First-principles data

- hydroxylated (0001) surface of wurtzite-type ZnO, bearing 5.6 bridging OH groups per square nanometre, reaction O-GaEt2* + H2O → O-GaEt(OH)* + C2H6 (co-reactant's ligand exchange; following O-H* + GaEt3 → O-GaEt2* + C2H6; the grafted Ga is bonded to one O and one OH of the surface), 1.08 nm² cell: r²SCAN+rVV10 (remark: the polar slab has an unscreened field; the saddle covers only a later part of the step) transition-state interatomic distance of the Ga–O bond made in the reaction 1.89 Å, transition-state interatomic distance of the H–O bond made in the reaction 0.97 Å, transition-state interatomic distance of the H–C bond made in the reaction 1.33 Å, R(O-H) in the transition-state geometry, shorter of the two bonds broken 1.34 Å, transition-state interatomic distance of the O–H bond broken in the reaction, larger of two values 3.04 Å, transition-state interatomic distance of the Ga–C bond broken in the reaction 2.25 Å